Calculated properties

Compound & Space group & System & Theory & Incompressibility [GPa] \\
\hline
Mo$_4$AlGeC$_2$ & #187 & lattice fixed to that of Nb$_4$AlGeC$_2$ & PBEsol & 142 \\